{"formula": "Ge6SnSe8", "case": "arsenic on the selenium site (As_Se) (site 4 of 4) in a sheet, sublattice concentration 1/16", "xc": "DFT-PBEsol", "ionization energy [eV]": 5.03}